{"formula": "InGaZnO4 (amorphous)", "case": "O atom (bonded to 1 In and 2 Ga; 3.30 Å from the defect) at an O vacancy (charge 0; the missing O was bonded to 2 In and 1 Ga; nearest metals In at 1.9 Å, In at 1.9 Å, Ga at 3.0 Å, In at 3.1 Å and Ga at 3.5 Å)", "xc": "r²SCAN", "remark": "not checked against measurements; a learned potential made the glass; with the core hole its sign may differ", "initial-state O 1s binding-energy shift (relative to its element's mean in the defect-free film) [eV]": 0.16, "initial-state O 1s binding-energy shift (relative to the same atom without the defect) [eV]": -0.27}